Simulation summary

compound & space group & case & theory & remark & mean electron mass [m_e] \\
\hline
Sn$_2$Nb$_2$O$_7$ & #12 & - & optB88-vdW & doubtful & 1.25 \\
CaBeNH & #156 & - & r2SCAN+SOC & - & 0.62 \\
B$_5$N$_3$PAs & #44 & - & PBEsol & - & 0.31 \\
ordered In$_{0.2}$Sc$_{0.8}$N & #87 & +1.5% biaxial (001) strain at constant perpendicular cell length & optB88-vdW & - & 0.57 \\